DFT results

Task: estimate the HISS result for N on C's site with added H near the interface of nitrided SiO2 on the polar faces of 4H-SiC (3.8 Å into the 4H-SiC from interface 1, the Si face, (0001), of 4H-SiC against nitrided SiO2) (remark: one site in one model; its depth differs with its charge; the same calculation in HSE06 missed its lab check).
Answer: defect level (+2/0) above E_V of 4H-SiC 1.83 eV

Q: What does LAK on r2SCAN geometries give for an O atom (bonded to 1 In and 2 Ga; 3.88 Å from the defect) at interstitial H (charge -1; as a hydroxyl; nearest metals Ga at 2.3 Å, Ga at 2.4 Å, In at 2.6 Å, In at 2.8 Å and Ga at 3.0 Å) in amorphous ternary oxide containing indium and gallium in a mole ratio of 2 to 1 (remark: such values missed their lab check; a learned potential made the glass; it may ionize in a larger cell; metals trap two of the electrons, and in HSE06 such forms are almost never as stable as charge +1; includes a lasting rearrangement of the glass)?
A: The ¹⁷O NMR quadrupolar coupling parameter C_Q is 4.41 MHz.